Relaxed structures from a DFT study of a vacancy of P next to interstitial H in InP (F-43m)

They can include metastable forms, forms that only their symmetry keeps from distorting, and reference structures, such as a clean host or a free molecule. Many lattices were held, and may come from another functional. Learned potentials proposed many of the starting structures, and made any amorphous part.

A supercell with the defect (1 H, 108 In and 107 P atoms, charge +1, net moment 1 μB), relaxed in HSE06:
216
Lattice="0 0 17.7201 0 17.7203 0 -17.7203 0 0" pbc="T T T"
In -2.958 2.976 0.007
In -14.775 8.87 0.001
In -8.855 8.858 -0.001
In -2.951 8.865 0.006
In -11.807 11.803 0
In -0.004 11.834 0.02
In -14.718 14.737 0.023
In -8.869 14.765 -0.001
In -3.109 14.851 0.084
P -4.472 1.494 1.435
H -2.618 16.273 1.448
P -16.19 1.499 1.525
P -10.336 1.483 1.476
P -13.279 4.443 1.487
P -7.387 4.436 1.469
P -1.478 4.439 1.473
P -16.246 7.387 1.478
P -10.331 7.384 1.478
P -4.429 7.386 1.476
P -13.281 10.327 1.476
P -7.384 10.336 1.483
P -1.476 10.343 1.481
P -16.208 13.276 1.478
P -10.336 13.283 1.477
P -4.462 13.277 1.524
P -13.264 16.242 1.479
P -7.395 16.245 1.476
In -17.677 14.844 2.876
In -3.108 17.635 2.866
In -8.869 0.001 2.955
In -0.035 2.948 2.953
In -11.803 2.959 2.959
In -5.927 2.964 2.959
In -14.781 5.903 2.957
In -8.856 5.911 2.955
In -2.957 5.914 2.956
In -11.817 8.847 2.957
In -5.902 8.863 2.956
In 0 8.863 2.956
In -14.745 11.797 2.967
In -8.874 11.799 2.958
In -2.932 11.816 2.974
In -5.966 14.745 2.976
In -11.8 14.757 2.963
In -14.718 17.697 2.983
P -1.508 1.351 4.312
P -13.274 1.486 4.44
P -7.389 1.475 4.429
P -16.261 4.41 4.424
P -10.331 4.436 4.433
P -4.424 4.419 4.421
P -13.301 7.375 4.433
P -7.373 7.382 4.432
P -1.477 7.384 4.43
P -16.242 10.336 4.432
P -10.343 10.321 4.437
P -4.424 10.342 4.433
P -13.278 13.283 4.438
P -1.442 13.339 4.382
P -16.208 16.242 4.443
P -10.336 16.244 4.438
P -4.461 16.197 4.443
P -7.415 13.268 4.452
In -2.949 2.89 5.846
In -11.807 0 5.917
In -5.917 0.003 5.909
In -14.772 2.95 5.907
In -8.86 2.957 5.911
In -11.817 5.906 5.909
In -5.899 5.902 5.908
In -0.006 5.9 5.905
In -14.772 8.855 5.912
In -8.856 8.854 5.911
In -2.95 8.863 5.909
In -17.717 11.833 5.887
In -11.811 11.802 5.918
In -5.906 11.807 5.913
In -2.933 14.747 5.904
In -14.745 14.753 5.923
In -8.874 14.762 5.921
In -0.004 17.7 5.886
P -1.491 4.391 7.344
P -16.261 1.469 7.366
P -10.331 1.48 7.39
P -4.424 1.467 7.372
P -13.298 4.428 7.381
P -7.378 4.431 7.382
P -16.254 7.376 7.383
P -10.338 7.38 7.385
P -4.423 7.382 7.382
P -13.297 10.33 7.39
P -7.381 10.331 7.389
P -1.47 10.349 7.372
P -16.242 13.289 7.385
P -10.343 13.283 7.399
P -4.424 13.288 7.378
P -13.281 16.245 7.393
P -7.384 16.237 7.384
P -1.476 16.239 7.377
In -0.005 2.95 8.849
In -2.948 5.894 8.844
In -14.775 -0.001 8.85
In -8.855 0.001 8.862
In -11.817 2.956 8.859
In -5.899 2.954 8.853
In -14.771 5.906 8.86
In -8.858 5.907 8.859
In -11.814 8.857 8.863
In -5.902 8.857 8.864
In -0.004 8.863 8.857
In -14.772 11.808 8.865
In -8.856 11.809 8.866
In -2.95 11.812 8.857
In -11.817 14.763 8.873
In -5.902 14.764 8.857
In 0 14.764 8.857
In -2.951 17.714 8.856
P -13.302 1.478 10.328
P -7.375 1.48 10.333
P -1.479 1.475 10.331
P -16.254 4.428 10.33
P -10.339 4.432 10.333
P -4.425 4.43 10.332
P -13.296 7.383 10.337
P -7.382 7.384 10.336
P -1.484 7.385 10.335
P -16.254 10.337 10.344
P -10.338 10.335 10.34
P -4.423 10.339 10.338
P -13.301 13.287 10.346
P -7.373 13.288 10.338
P -1.477 13.291 10.336
P -16.246 16.243 10.334
P -10.331 16.243 10.336
P -4.429 16.245 10.334
In -17.718 0.002 11.803
In -11.815 0.004 11.796
In -5.904 0.002 11.809
In -14.77 2.958 11.806
In -8.858 2.958 11.806
In -2.953 2.953 11.807
In -11.814 5.91 11.81
In -5.902 5.911 11.809
In -0.001 5.91 11.81
In -14.771 8.86 11.814
In -8.858 8.861 11.813
In -2.948 8.876 11.826
In -11.817 11.811 11.814
In -5.899 11.812 11.818
In -0.006 11.816 11.82
In -14.781 14.764 11.817
In -8.856 14.765 11.809
In -2.957 14.765 11.806
P -16.245 1.473 13.29
P -10.345 1.483 13.276
P -4.429 1.484 13.29
P -13.298 4.435 13.285
P -7.383 4.437 13.283
P -1.481 4.428 13.292
P -16.254 7.39 13.292
P -10.339 7.387 13.288
P -4.425 7.388 13.29
P -13.298 10.339 13.292
P -7.378 10.338 13.29
P -1.491 10.376 13.329
P -16.261 13.296 13.31
P -10.331 13.287 13.284
P -4.424 13.299 13.301
P -13.278 16.233 13.277
P -1.478 16.247 13.281
P -7.387 16.251 13.285
In -14.729 0.011 14.735
In -2.958 17.713 14.744
In -8.875 0.003 14.75
In -17.714 2.963 14.757
In -11.812 2.964 14.756
In -5.913 2.96 14.76
In -14.77 5.914 14.762
In -8.858 5.914 14.762
In -2.953 5.913 14.767
In -11.817 8.862 14.764
In -5.899 8.867 14.766
In -0.005 8.871 14.77
In -14.772 11.813 14.77
In -8.86 11.809 14.764
In -2.949 11.874 14.829
In -11.803 14.761 14.761
In -5.927 14.762 14.756
In -0.035 14.768 14.772
P -13.281 1.48 16.241
P -7.418 1.5 16.22
P -16.245 4.43 16.247
P -10.345 4.444 16.237
P -4.429 4.43 16.236
P -13.302 7.392 16.243
P -7.375 7.387 16.24
P -1.479 7.389 16.245
P -10.332 10.331 16.24
P -13.274 13.28 16.234
P -7.389 13.292 16.245
P -16.19 16.195 16.22
P -10.336 16.244 16.237
P -4.472 16.286 16.226
P -1.489 1.46 16.26
P -4.424 10.348 16.253
P -16.261 10.354 16.251
P -1.508 13.408 16.368
In -17.448 0.183 17.536
In -11.802 0.003 17.717
In -5.969 0.025 17.696
In -14.73 2.985 17.71
In -8.875 2.97 17.717
In -17.719 5.917 17.718
In -11.815 5.924 17.716
In -5.904 5.911 17.718
In -5.918 11.811 17.718
